First-principles data

[r2SCAN+rVV10] C9H9Br3 (No. 2): elastic modulus c44 = 10.1 GPa, elastic modulus c55 = 5.7 GPa, elastic modulus c66 = 2.8 GPa, elastic modulus c14 = -1.1 GPa, elastic modulus c15 = 2.7 GPa, elastic modulus c16 = 0.9 GPa
[r²SCAN] Sc2CoSi3 (No. 8): elastic modulus c46 = -12.2 GPa
[r²SCAN] Al2Ge2O7 (C2/m): elastic modulus c11 = 308 GPa, elastic modulus c12 = 163 GPa, elastic modulus c13 = 132 GPa, elastic modulus c22 = 250 GPa, elastic modulus c23 = 113 GPa, elastic modulus c33 = 313 GPa
[r²SCAN] La2Zr2O7 (No. 12): elastic modulus c46 = 19.4 GPa